The initial uptake of Hf(NO3)4 after the inhibitor (dimethylamino)trimethylsilane (100 Pa; a layer with a one-molecule gap in each cell wherever it stays) on bare W(110) versus amorphous Si<sub>3</sub>N<sub>4</sub> with 4.3 NH<sub>2</sub> and 4.3 NH per nm² (precursor at 10 Pa) was studied in transition-state theory on rev-vdW-DF2//r²SCAN+rVV10 (no better than guessing on published processes) (remark: this method missed its lab check on sticking probabilities; first steps on ideal surfaces, not a film's selectivity; one patch of a glass that a learned potential made; the limits are for a further step that takes 1 s or no time; the slab has a lower form; this approach missed its lab check on selectivity; uptake on Si3N4 may be too high; uptake on W(110) may be too high), where its minimum log10 ratio of the uptake rate on W(110) to that on Si<sub>3</sub>N<sub>4</sub> at 150 °C equals 0.0 and its log10(uptake rate on W(110) / uptake rate on Si<sub>3</sub>N<sub>4</sub>) at 150 °C, upper limit equals 1.6.